amorphous Al2O3 with 7.2 OH per nm², Mo(CO)6 adsorbed on a full inhibitor layer of butanoic acid (bound by nPrCOOH + OH* → C4H7O2* + H2O; 4.5 per nm²), less one molecule per cell,, 1.11 nm² cell / r2SCAN+rVV10 (remark: one patch of a glass that a learned potential made; the reference layer relaxed to a lower form; the slab has a lower form) / minimum interatomic distance between O of the adsorbed molecule and Al of the substrate surface 3.32 Å / elevation of the precursor's Mo above the highest non-hydrogen atom of the undisturbed layer -0.2 Å / net Bader charge on the adsorbed molecule -0.04 e